{"formula": "tetragonal VRh4Pt4 (110) surface", "sg": "I4/mmm, no. 139", "case": "5.8 Å film", "xc": "DFT (PBEsol)", "density of electronic states g(E) within roughly 0.2 eV on either side of the Fermi level [states/eV per atom]": 1.269}
{"formula": "orthorhombic V9Cu", "sg": "Cmmm, no. 65", "xc": "r²SCAN+rVV10", "density of electronic states g(E) within roughly 0.2 eV on either side of the Fermi level [states/eV per atom]": 1.302}
{"formula": "La3Ag2Al4", "case": "thin (001)-oriented layer, about 8 Å thick (on the ordered crystal's own axes), with Zn for the outermost Al", "xc": "DFT-LDA", "density of electronic states g(E) within roughly 0.2 eV on either side of the Fermi level [states/eV per atom]": 0.847}
{"formula": "monoclinic In2Au2Sn", "sg": "P2_1/m, no. 11", "xc": "DFT-LDA", "density of electronic states g(E) within roughly 0.2 eV on either side of the Fermi level [states/eV per atom]": 0.336}
{"formula": "monoclinic Sb3Te2Se2 (110) surface", "sg": "C2/m, no. 12", "case": "12.2 Å film", "xc": "optB88-vdW", "density of electronic states g(E) within roughly 0.2 eV on either side of the Fermi level [states/eV per atom]": 0.275}
{"formula": "tetragonal RuRh2Co", "sg": "P4/mmm, no. 123", "xc": "PBEsol+SOC", "density of electronic states g(E) within roughly 0.2 eV on either side of the Fermi level [states/eV per atom]": 1.180, "largest local magnetic moment (spin contribution) [μ_B]": 1.611, "magnitude of the largest atomic orbital magnetic moment [μ_B]": 0.088}
{"formula": "RhCu5", "sg": "C2/m", "case": "(010) surface, 7.3 Å film", "xc": "GAM", "density of electronic states g(E) within roughly 0.2 eV on either side of the Fermi level [states/eV per atom]": 0.476}
{"formula": "orthorhombic AuSn (100) surface", "sg": "Pnma, no. 62", "case": "4.3 Å film", "xc": "HISS", "density of electronic states g(E) within roughly 0.2 eV on either side of the Fermi level [states/eV per atom]": 0.385}
{"formula": "tetragonal TaRh4Al5 (110) surface", "sg": "P4/mmm, no. 123", "case": "4.2 Å film", "xc": "hybrid DFT (HSE06)", "remark": "doubtful", "density of electronic states g(E) within roughly 0.2 eV on either side of the Fermi level [states/eV per atom]": 0.435}
{"formula": "monoclinic IrCo3Te8", "sg": "C2/m, no. 12", "case": "isolated sheet, 1 layer", "xc": "DFT (r2SCAN)", "density of electronic states g(E) within roughly 0.2 eV on either side of the Fermi level [states/eV per atom]": 0.489}
{"formula": "RhCo2Pt", "case": "thin (100)-oriented layer, about 7 Å thick, with Ni for the outermost Co", "xc": "DFT (r2SCAN)", "density of electronic states g(E) within roughly 0.2 eV on either side of the Fermi level [states/eV per atom]": 1.086, "spin polarization near EF [%]": -60.29, "largest local magnetic moment (spin contribution) [μ_B]": 2.129}
{"formula": "La2PdCuGe2", "sg": "P-6m2", "xc": "optB88-vdW", "density of electronic states g(E) within roughly 0.2 eV on either side of the Fermi level [states/eV per atom]": 0.562}
{"formula": "rhombohedral Ba2PtNi (11-20) surface", "sg": "R3m, no. 160", "case": "4.3 Å film", "xc": "DFT (PBEsol)", "density of electronic states g(E) within roughly 0.2 eV on either side of the Fermi level [states/eV per atom]": 1.224, "largest local magnetic moment (spin contribution) [μ_B]": 0.000, "spin polarization near EF [%]": -3.31}
{"formula": "rock salt indium monoselenide (001) surface", "case": "14.5 Å film", "xc": "DFT (r2SCAN)", "density of electronic states g(E) within roughly 0.2 eV on either side of the Fermi level [states/eV per atom]": 0.417}
{"formula": "tetragonal Ba2NiO4 (001) surface", "sg": "I4/mmm, no. 139", "case": "12.9 Å film", "xc": "HISS", "remark": "doubtful: the average over energy may be far from the value at the Fermi level itself, and can even change the other way", "density of electronic states g(E) within roughly 0.2 eV on either side of the Fermi level [states/eV per atom]": 0.224}
{"formula": "orthorhombic SrPtAuAl5 (100) surface", "sg": "Imm2, no. 44", "case": "4.1 Å film", "xc": "DFT (PBEsol)", "remark": "doubtful", "density of electronic states g(E) within roughly 0.2 eV on either side of the Fermi level [states/eV per atom]": 0.701}
{"formula": "monoclinic ZrWMoN2 (010) surface", "sg": "Cc, no. 9", "case": "7.8 Å film", "xc": "DFT (r2SCAN)", "density of electronic states g(E) within roughly 0.2 eV on either side of the Fermi level [states/eV per atom]": 0.469}
{"formula": "tetragonal NbNi (110) surface", "sg": "P4/mmm, no. 123", "case": "13.4 Å film", "xc": "DFT-LDA", "density of electronic states g(E) within roughly 0.2 eV on either side of the Fermi level [states/eV per atom]": 1.018}
{"formula": "tetragonal Ag4Zn5Al (110) surface", "sg": "P4/mmm, no. 123", "case": "3.9 Å film", "xc": "HISS", "remark": "doubtful", "density of electronic states g(E) within roughly 0.2 eV on either side of the Fermi level [states/eV per atom]": 0.255}
{"formula": "tetragonal RhBi4 (110) surface", "sg": "P4/nbm, no. 125", "case": "6.6 Å film", "xc": "HSE12s", "density of electronic states g(E) within roughly 0.2 eV on either side of the Fermi level [states/eV per atom]": 0.320}
{"formula": "Ag8In", "sg": "I4/mmm", "xc": "DFT (r2SCAN)", "density of electronic states g(E) within roughly 0.2 eV on either side of the Fermi level [states/eV per atom]": 0.260}
{"formula": "TaNbW2", "sg": "P4/mmm", "case": "(110) surface, 11.3 Å film", "xc": "DFT-LDA", "density of electronic states g(E) within roughly 0.2 eV on either side of the Fermi level [states/eV per atom]": 0.800}
{"formula": "orthorhombic BaPtIn2", "sg": "Cmcm, no. 63", "xc": "MVS", "density of electronic states g(E) within roughly 0.2 eV on either side of the Fermi level [states/eV per atom]": 0.436}
{"formula": "rhombohedral Ru5Rh (10-10) surface", "sg": "R32, no. 155", "case": "8.1 Å film", "xc": "DFT (r2SCAN)", "density of electronic states g(E) within roughly 0.2 eV on either side of the Fermi level [states/eV per atom]": 1.403}